Relaxed structures from a DFT study of the reaction O-Sn(NMe2)3* → O-Sn(NMe2)(NMeCH2)* + HNMe2 (hydrogen transfer between ligands; following O-H* + Sn(NMe2)4 → O-Sn(NMe2)3* + HNMe2; the grafted Sn is bonded to one O and one OH of the surface) on hydroxylated rutile SnO2(110), with 4.7 terminal OH and 4.7 bridging OH per nm²

They can include metastable forms and reference structures, such as a clean host or a free molecule. Learned potentials proposed many of the starting structures, and made any amorphous part.

A slab (C4H34N2O108Sn49), relaxed in r2SCAN+rVV10 with the first 90 atoms held:
197
Lattice="11.7086 0 0 4.0184 10.9974 0 0 0 32.5" pbc="T T F"
H 0.828 0.143 6.003
H 3.453 1.976 6.006
H 6.062 3.806 6
H 8.692 5.643 6.003
H 11.317 7.475 6.007
H 13.927 9.304 6.001
O 2.922 1.295 6.444
O 5.537 3.125 6.444
O 8.164 4.962 6.444
O 10.786 6.794 6.445
O 13.402 8.622 6.445
O 4.319 10.459 6.444
H 6.565 1.755 6.693
H 9.187 3.588 6.692
H 11.807 5.422 6.694
H 2.718 7.256 6.695
H 5.341 9.089 6.694
H 7.963 10.921 6.693
O 7.095 1.01 7.107
O 9.716 2.843 7.107
O 12.337 4.676 7.109
O 3.249 6.51 7.108
O 5.871 8.343 7.108
O 8.492 10.176 7.108
O 9.669 0.12 8.24
O 12.29 1.953 8.241
O 3.202 3.786 8.242
O 5.824 5.618 8.24
O 8.445 7.452 8.241
O 11.066 9.284 8.242
Sn 2.659 1.777 8.392
Sn 5.279 3.61 8.392
Sn 7.901 5.443 8.391
Sn 10.522 7.275 8.392
Sn 13.143 9.109 8.392
Sn 4.056 10.942 8.392
Sn 8.5 1.793 8.464
Sn 11.122 3.626 8.466
Sn 2.034 5.459 8.466
Sn 4.655 7.292 8.465
Sn 7.277 9.125 8.466
Sn 9.898 10.958 8.466
O 4.719 1.633 8.638
O 7.339 3.466 8.635
O 9.961 5.299 8.638
O 12.582 7.132 8.638
O 3.494 8.965 8.635
O 6.116 10.798 8.637
O 7.262 0.776 9.745
O 9.883 2.609 9.745
O 12.504 4.442 9.746
O 3.417 6.274 9.746
O 6.038 8.107 9.745
O 8.659 9.94 9.746
O 11.658 0.071 10.449
O 5.192 3.738 10.449
O 7.813 5.57 10.449
O 2.571 1.904 10.45
O 10.434 7.403 10.45
O 13.056 9.236 10.45
Sn 1.314 0.911 11.747
O 5.114 1.058 11.712
Sn 3.936 2.744 11.747
O 7.735 2.891 11.712
Sn 6.556 4.577 11.747
O 10.356 4.724 11.713
Sn 9.178 6.41 11.747
O 12.977 6.557 11.713
Sn 11.799 8.243 11.747
O 3.89 8.39 11.713
Sn 14.42 10.076 11.748
O 6.511 10.223 11.714
Sn 7.173 0.904 11.802
Sn 9.794 2.737 11.802
Sn 12.415 4.57 11.802
Sn 3.328 6.403 11.802
Sn 5.949 8.236 11.802
Sn 8.57 10.069 11.802
O 9.226 0.759 11.857
O 11.847 2.592 11.857
O 2.76 4.425 11.858
O 5.381 6.258 11.858
O 8.002 8.091 11.858
O 10.623 9.924 11.857
O 2.657 1.782 13.054
O 5.278 3.615 13.054
O 7.899 5.448 13.054
O 10.52 7.28 13.054
O 13.141 9.114 13.054
O 4.054 10.947 13.054
O 7.131 0.959 13.846
O 9.746 2.81 13.845
O 5.908 8.287 13.845
O 8.537 10.126 13.847
O 12.369 4.642 13.851
O 3.278 6.471 13.85
O 12.26 1.999 15.04
O 3.175 3.832 15.047
Sn 11.707 0.021 15.105
O 9.651 0.163 15.07
Sn 2.61 1.847 15.1
Sn 8.468 1.844 15.143
Sn 5.223 3.673 15.113
Sn 7.851 5.51 15.095
O 5.793 5.657 15.074
Sn 10.476 7.345 15.097
O 8.419 7.492 15.062
Sn 7.246 9.176 15.138
Sn 13.103 9.179 15.096
O 11.044 9.326 15.071
Sn 5.845 0.008 15.164
O 4.671 1.689 15.165
O 7.282 3.526 15.188
Sn 11.093 3.68 15.158
O 9.91 5.362 15.179
Sn 13.711 5.509 15.164
O 12.533 7.195 15.187
Sn 4.619 7.34 15.151
O 3.454 9.031 15.18
O 6.068 10.853 15.159
O 7.205 0.865 16.445
O 9.819 2.698 16.442
O 5.972 8.215 16.442
O 12.444 4.542 16.469
O 3.347 6.384 16.467
O 8.575 10.028 16.464
O 2.534 1.923 17.126
O 7.778 5.609 17.146
O 13.071 9.26 17.149
O 11.68 0.118 17.17
O 5.118 3.749 17.178
O 10.41 7.441 17.155
O 5.072 1.094 18.325
O 7.681 2.941 18.294
O 10.308 4.788 18.283
Sn 6.512 4.596 18.407
Sn 9.147 6.441 18.422
O 12.952 6.622 18.386
Sn 11.785 8.288 18.416
O 3.861 8.451 18.386
Sn 14.407 10.154 18.419
Sn 1.311 0.978 18.502
Sn 7.131 0.957 18.499
Sn 3.854 2.742 18.497
Sn 9.744 2.813 18.495
Sn 12.379 4.628 18.539
Sn 3.293 6.47 18.534
Sn 5.923 8.278 18.481
Sn 8.533 10.134 18.532
O 6.469 10.235 18.457
O 9.202 0.817 18.615
O 11.794 2.642 18.636
O 5.39 6.288 18.566
O 10.618 9.946 18.562
O 2.735 4.479 18.653
O 7.98 8.099 18.654
O 13.145 9.144 19.729
O 2.644 1.776 19.765
O 5.308 3.588 19.82
O 7.915 5.4 19.789
O 10.538 7.254 19.803
O 4.036 10.928 19.811
H 5.837 2.85 20.223
H 8.44 4.657 20.2
H 11.062 6.498 20.2
O 6.888 1.341 20.48
O 9.49 3.248 20.473
O 12.022 5.043 20.499
O 3.424 6.665 20.555
O 5.614 8.356 20.587
O 8.591 10.255 20.552
H 5.05 7.552 20.722
H 12.838 9.276 20.701
H 6.228 0.699 20.789
H 11.376 4.391 20.815
H 8.918 2.574 20.867
H 3.333 5.784 20.938
H 8.673 9.341 20.853
H 2.682 0.371 21.176
Sn 4.357 9.817 21.52
H 0.953 1.917 21.638
H 13.195 7.203 21.89
N 2.102 0.19 22.011
N 12.245 8.979 22.135
H 10.443 9.991 22.214
C 1.543 1.486 22.445
C 12.5 7.792 22.488
H 2.345 2.184 22.689
H 7.311 9.608 22.718
C 11.293 9.779 22.868
C 6.954 10.579 23.057
H 11.746 10.741 23.115
H 3.797 0.216 23.282
H 0.915 1.331 23.326
H 12.035 7.335 23.369
H 10.943 9.283 23.78
H 6.359 10.45 23.963

A slab (C4H34N2O108Sn49), relaxed in r2SCAN+rVV10 with the first 90 atoms held:
197
Lattice="11.7086 0 0 4.0184 10.9974 0 0 0 32.5" pbc="T T F"
H 0.828 0.143 6.003
H 3.453 1.976 6.006
H 6.062 3.806 6
H 8.692 5.643 6.003
H 11.317 7.475 6.007
H 13.927 9.304 6.001
O 2.922 1.295 6.444
O 5.537 3.125 6.444
O 8.164 4.962 6.444
O 10.786 6.794 6.445
O 13.402 8.622 6.445
O 4.319 10.459 6.444
H 6.565 1.755 6.693
H 9.187 3.588 6.692
H 11.807 5.422 6.694
H 2.718 7.256 6.695
H 5.341 9.089 6.694
H 7.963 10.921 6.693
O 7.095 1.01 7.107
O 9.716 2.843 7.107
O 12.337 4.676 7.109
O 3.249 6.51 7.108
O 5.871 8.343 7.108
O 8.492 10.176 7.108
O 9.669 0.12 8.24
O 12.29 1.953 8.241
O 3.202 3.786 8.242
O 5.824 5.618 8.24
O 8.445 7.452 8.241
O 11.066 9.284 8.242
Sn 2.659 1.777 8.392
Sn 5.279 3.61 8.392
Sn 7.901 5.443 8.391
Sn 10.522 7.275 8.392
Sn 13.143 9.109 8.392
Sn 4.056 10.942 8.392
Sn 8.5 1.793 8.464
Sn 11.122 3.626 8.466
Sn 2.034 5.459 8.466
Sn 4.655 7.292 8.465
Sn 7.277 9.125 8.466
Sn 9.898 10.958 8.466
O 4.719 1.633 8.638
O 7.339 3.466 8.635
O 9.961 5.299 8.638
O 12.582 7.132 8.638
O 3.494 8.965 8.635
O 6.116 10.798 8.637
O 7.262 0.776 9.745
O 9.883 2.609 9.745
O 12.504 4.442 9.746
O 3.417 6.274 9.746
O 6.038 8.107 9.745
O 8.659 9.94 9.746
O 11.658 0.071 10.449
O 5.192 3.738 10.449
O 7.813 5.57 10.449
O 2.571 1.904 10.45
O 10.434 7.403 10.45
O 13.056 9.236 10.45
Sn 1.314 0.911 11.747
O 5.114 1.058 11.712
Sn 3.936 2.744 11.747
O 7.735 2.891 11.712
Sn 6.556 4.577 11.747
O 10.356 4.724 11.713
Sn 9.178 6.41 11.747
O 12.977 6.557 11.713
Sn 11.799 8.243 11.747
O 3.89 8.39 11.713
Sn 14.42 10.076 11.748
O 6.511 10.223 11.714
Sn 7.173 0.904 11.802
Sn 9.794 2.737 11.802
Sn 12.415 4.57 11.802
Sn 3.328 6.403 11.802
Sn 5.949 8.236 11.802
Sn 8.57 10.069 11.802
O 9.226 0.759 11.857
O 11.847 2.592 11.857
O 2.76 4.425 11.858
O 5.381 6.258 11.858
O 8.002 8.091 11.858
O 10.623 9.924 11.857
O 2.657 1.782 13.054
O 5.278 3.615 13.054
O 7.899 5.448 13.054
O 10.52 7.28 13.054
O 13.141 9.114 13.054
O 4.054 10.947 13.054
O 9.746 2.806 13.848
O 12.366 4.638 13.848
O 3.279 6.47 13.846
O 5.904 8.305 13.846
O 7.12 0.968 13.853
O 8.529 10.14 13.855
O 12.264 1.998 15.048
Sn 11.699 0.017 15.095
O 9.644 0.161 15.06
Sn 2.608 1.847 15.098
Sn 5.23 3.684 15.094
O 3.174 3.826 15.056
Sn 7.855 5.517 15.098
Sn 13.706 5.507 15.148
O 5.8 5.666 15.053
Sn 4.621 7.345 15.144
Sn 10.474 7.349 15.107
O 8.422 7.497 15.055
Sn 7.25 9.179 15.148
Sn 13.091 9.182 15.106
O 11.036 9.327 15.064
Sn 5.84 0.011 15.177
O 4.666 1.697 15.19
Sn 8.466 1.843 15.151
O 7.289 3.532 15.192
Sn 11.088 3.678 15.156
O 9.913 5.365 15.189
O 12.531 7.196 15.195
O 3.442 9.027 15.19
O 6.066 10.859 15.186
O 9.831 2.688 16.449
O 3.357 6.355 16.442
O 5.981 8.206 16.443
O 7.216 0.847 16.455
O 12.446 4.534 16.459
O 8.58 10.02 16.486
O 5.147 3.804 17.145
O 11.641 0.126 17.151
O 2.524 1.935 17.157
O 7.784 5.647 17.155
O 10.396 7.472 17.178
O 13.015 9.29 17.174
O 5.072 1.115 18.245
O 7.688 2.951 18.267
O 10.306 4.788 18.281
O 12.947 6.625 18.341
O 3.838 8.438 18.285
Sn 3.909 2.784 18.414
Sn 6.537 4.617 18.416
Sn 9.149 6.461 18.45
Sn 14.402 10.136 18.426
O 6.442 10.249 18.434
Sn 1.274 0.965 18.457
Sn 7.129 0.968 18.509
Sn 9.747 2.81 18.504
Sn 12.367 4.642 18.52
Sn 3.288 6.452 18.488
Sn 5.894 8.281 18.482
Sn 11.778 8.289 18.47
O 9.202 0.814 18.634
O 2.73 4.448 18.632
O 5.382 6.289 18.569
Sn 8.523 10.138 18.565
O 11.823 2.642 18.659
O 7.959 8.127 18.717
O 10.594 9.954 18.672
O 2.713 1.748 19.789
O 5.309 3.584 19.783
O 7.928 5.404 19.799
O 10.559 7.233 19.823
O 13.144 9.187 19.786
O 4.068 10.935 19.783
H 3.302 1.009 20.17
H 5.842 2.841 20.193
H 8.458 4.659 20.208
H 11.086 6.478 20.223
O 6.859 1.435 20.462
O 9.474 3.257 20.468
O 12.082 5.074 20.479
O 3.308 6.726 20.479
O 5.418 8.366 20.534
O 8.348 10.763 20.484
H 13.625 8.887 20.61
H 4.726 7.657 20.654
H 6.225 0.797 20.83
H 8.88 2.601 20.861
H 11.507 4.397 20.866
H 2.936 5.963 20.935
H 7.795 10.278 21.16
Sn 4.742 10.069 21.539
H 9.684 0.22 21.776
N 14.609 9.343 22.133
H 2.393 1.284 22.277
N 6.625 10.091 22.548
C 13.713 10.435 22.538
H 12.692 10.049 22.623
C 1.911 0.403 22.702
H 3.632 7.507 22.863
C 14.629 8.283 23.142
H 13.638 7.819 23.2
H 13.987 10.883 23.503
H 7.673 8.597 23.551
H 1.523 0.608 23.708
C 7.297 9.606 23.728
H 8.153 10.248 23.986
H 3.174 8.657 24.143
H 6.64 9.577 24.612
